Simulation summary

HSE12 gives a Fe atom occupying a Ca lattice site in Ti2CaO4 (Cmcm, #63) (site fraction 1/6) a net spin moment of the cell of 4 μB and a largest spin moment on one atom of 3.608 μB.
r2SCAN+D3(BJ) predicts that an I atom occupying a Se lattice site in Ge2S3Se (Cm, #8) (dopant: I, 16.7%) has a net spin moment of the cell of 1 μB and a largest spin moment on one atom of 0.124 μB.